Computed values

1. trigonal Mg2Be4Se3Te3 (P3m1), constrained to the Cd2Be4Se3Te3 lattice: LDA orientationally averaged effective hole mass (harmonic average) 0.443 m0
2. monoclinic CuZnAlSe3 (Cm): SG4 (remark: doubtful) orientationally averaged effective hole mass (harmonic average) 0.268 m0
3. orthorhombic Ag2SiO3 (P2_12_12_1), +1.5% isotropic strain within the (001) plane: GGA-PBEsol orientationally averaged effective hole mass (harmonic average) 1.577 m0, total energy per atom referenced to zero strain 1.106 meV per atom, average in-plane stress (tensile positive) 0.983 GPa
4. cubic CaMnF6 (Fm-3m): vdW-DF-C09 (remark: doubtful) orientationally averaged effective hole mass (harmonic average) 5.774 m0
5. C5H4N2O3S2 (P-1), -3.6% biaxial strain in the (001) plane, other dimensions held: HSE06+D3(BJ) (remark: doubtful) orientationally averaged effective hole mass (harmonic average) 1.615 m0
6. tetragonal C24H20Si (P-42_1c), -0.5% isotropic strain within the (110) plane: r2SCAN+D3(BJ)-ATM orientationally averaged effective hole mass (harmonic average) 2.723 m0
7. monoclinic PO2 (P2_1/c): r2SCAN+rVV10 orientationally averaged effective hole mass (harmonic average) 1.760 m0
8. tetragonal Ca2TiO4 (I4/mmm): AM05 orientationally averaged effective hole mass (harmonic average) 1.356 m0